First-principles data

With DFT-HSE06, we obtain for the (110) surface of tetragonal BaO2 (BaO2-terminated, with BaO2 beneath, from the bulk band edges) an ionization energy of 4.32 eV.
Calculations on K_Ba in α-BaHf(PO4)2 with DD-RSH-CAM (remark: further charges may be stable) yield a transition level above valence band (0/-1) of 2.48 eV and a transition level below conduction band (0/-1) of 6.86 eV.
Calculations on a disordered solid solution of ZnxNi1−xO (x = 0.938) (space group P63mc) with DFT-r2SCAN yield a volume of 11.8 Å³ per atom.
Calculations on O_Te in OsTe2 (space group Pnnm) with DFT-HSE06 yield a transition level above valence band (0/-1) of 1.08 eV and a transition level below conduction band (0/-1) of 0.04 eV.
Calculations on the (Ca_Zr–Nb_Zr) defect complex in m-ZrO2 with DFT-HSE06 yield a transition level above valence band (-1/-2) of 4.23 eV, a transition level below conduction band (-1/-2) of 0.98 eV, a transition level above valence band (-2/-3) of 4.84 eV and a transition level below conduction band (-2/-3) of 0.37 eV.
Calculations on Al on Zn's site in MgZn3S4 (space group I-42m) (site 2b at 0 0 0.5) with r²SCAN with HSE06 band edges yield a transition level above valence band (+1/0) of 3.57 eV and a transition level below conduction band (+1/0) of 0.05 eV.
With r²SCAN+rVV10, we obtain for the (110) surface of cristobalite-like GeSe2 (space group I-42d) (ending in half a plane of GeSe2 over GeSe2) a surface energy of 0.48 J/m².
Calculations on the (010) surface of La2MgZnS5 (space group Cmc21) (ending in S over Mg, from the bulk band edges) with DFT-r2SCAN yield an ionization energy of 5.75 eV.
Calculations on the (111) surface of Ba2NiRhO6 (space group Fm-3m) (ending in half a plane of Ni over BaO3, from the bulk band edges) with r²SCAN+U yield an ionization energy of 4.87 eV.
With DFT-HSE06, we obtain for Al_Ge in melilite-type Ba2ZnGe2O7 a transition level above valence band (+1/0) of 0.77 eV, a transition level below conduction band (+1/0) of 4.27 eV, a transition level above valence band (0/-1) of 1.16 eV and a transition level below conduction band (0/-1) of 3.88 eV.
Calculations on interstitial H in LiPrO2 (space group P21/c) with DD-RSH-CAM (remark: 4f levels left out) yield a transition level above valence band (+1/-1) of 4.19 eV and a transition level below conduction band (+1/-1) of 2.04 eV.
With r²SCAN+rVV10 with HSE06 band edges, we obtain for P_S in Bi2AsS2 (space group C2/m) (Wyckoff site 4i, x = 0.47, y = 0, z = 0.76) a transition level above valence band (0/-1) of 0.00 eV and a transition level below conduction band (0/-1) of 0.67 eV.
Calculations on alpha-LaB3O6 with DFT-r2SCAN yield a nearest neighbours (B–O) of 1.33 Å and a nearest neighbours (La–O) of 2.42 Å.
With DFT-HSE06, we obtain for a vanadium substitutional on Ti in TiGeO4 (space group Cmmm) a transition level above valence band (+1/0) of 1.18 eV, a transition level below conduction band (+1/0) of 1.72 eV, a transition level above valence band (0/-1) of 2.10 eV and a transition level below conduction band (0/-1) of 0.80 eV.
With DFT-r2SCAN, we obtain for LaRhSn (space group P-62m) a formation energy of -0.94 eV per atom.
With DFT-r2SCAN, we obtain for the (101) surface of NdMn2Si2 (space group I4/mmm) (ending in half a plane of Nd over Mn) a work function of 3.07 eV.